Computed values

When tetragonal FrK₂NbO₄ (francium potassium niobium oxide) (No. 121) is calculated with HSE, the formation energy is -2.22 eV per atom.
We ran DFT-LDA on orthorhombic ZrCu₃NaSe₂S₂ (No. 35) and found that its formation energy is -0.75 eV per atom.
When tetragonal ZrVSb (zirconium vanadium antimonide) (No. 139) is calculated with PET-MAD-S 1.6 (machine-learned potential), the formation energy is -0.51 eV per atom.
When tetragonal In₂Cu₂NiAuZr₂ (No. 115) is calculated with HSE (remark: doubtful: it includes the strain energy of another functional's geometry), the formation energy is -0.43 eV per atom.
We ran r²SCAN on tetragonal intermetallic Mg₂Co₂Sn (No. 127) (remark: doubtful) and found that its formation energy is 0.09 eV per atom.
We ran GGA-PBEsol on trigonal NaLiVF₆ (sodium lithium vanadium fluoride) (No. 149) and found that its formation energy is -2.88 eV per atom.
We ran HSE on Hf3Zr3Ge2Si (P-62m) (remark: doubtful: it includes the strain energy of another functional's geometry) and found that its formation energy is -0.74 eV per atom.
We ran DFT-LDA on TiPt3 (Pmmn) (remark: doubtful: it includes the strain energy of another functional's geometry) and found that its formation energy is -0.83 eV per atom.
We ran GGA-PBEsol on orthorhombic Ni₂Nb₂GeSi (No. 26) and found that its formation energy is -0.69 eV per atom.
When Mn2NiSi (I4/mmm) is calculated with GGA-PBEsol, the formation energy is -0.36 eV per atom.
We ran PET-OMat-S (machine-learned potential) on tetragonal intermetallic ZrTa₂Fe₃ (No. 123) and found that its formation energy is -0.18 eV per atom.
When Y6WO12 (R-3) is measured, the formation enthalpy is -6694 kJ/mol. We ran GGA-PBEsol on Y6WO12 (R-3) and found that its formation energy is -3.47 eV per atom.
We ran r²SCAN on rhombohedral intermetallic Zr₄Co₂NiZn (No. 166) and found that its formation energy is -0.20 eV per atom.
We ran r²SCAN on orthorhombic intermetallic Ru₄Cu₃Ag₂ (No. 44) (remark: doubtful: it includes the strain energy of another functional's geometry) and found that its formation energy is 0.39 eV per atom.
We ran GGA-PBEsol on trigonal Ga₂Al₂NAs₃ (No. 156) and found that its formation energy is -0.25 eV per atom.
When tetragonal intermetallic Ag₄Zn₅Al (No. 123) is calculated with r²SCAN, the formation energy is 0.00 eV per atom.
We ran r2SCAN+D3(BJ) on triclinic C₈H₁₀INO (No. 2) and found that its formation energy is -0.26 eV per atom.
We ran PET-OMat-S (machine-learned potential) on tetragonal CdSn₄Se₅ (cadmium tin selenide) (No. 139) and found that its formation energy is -0.44 eV per atom.
When Hg2MgO3 (Cmc21) is calculated with SevenNet-l3i5 (machine-learned potential), the formation energy is -0.98 eV per atom.
When rhombohedral intermetallic Ni₂CuAl₄ (No. 160) is calculated with r2SCAN+rVV10 (remark: doubtful: it includes the strain energy of another functional's geometry), the formation energy is -0.18 eV per atom.
We ran DFT-LDA on triclinic C₆H₂₂F₄N₂Sn (No. 2) (remark: doubtful: it includes the strain energy of another functional's geometry) and found that its formation energy is -0.69 eV per atom.
When rhombohedral Mg₃Sn₂S₄Se (No. 160) is calculated with WC (remark: doubtful: it includes the strain energy of another functional's geometry), the formation energy is -0.90 eV per atom.
When rhombohedral intermetallic RhRu₆ (No. 166) is calculated with SG4, the formation energy is 0.09 eV per atom.
We ran PET-MAD-S 1.6 (machine-learned potential) on tetragonal Al₂CaPo₄ (No. 97) and found that its formation energy is -0.64 eV per atom.